Calculated properties

Calculations on substitutional In on the Sn site (next to 2 S and 4 Se) in a sheet of Sn2GeSSe5 (dopant: In, 16.7%) with GGA-PBEsol (remark: doubtful) yield a cell spin magnetic moment of 0.999 μB. Calculations on substitutional S on the I site in BiSeI (Pnma) (1 of 8 replaced) with LDA yield a cell spin magnetic moment of 0.996 μB and a largest on-site spin moment of 0.548 μB.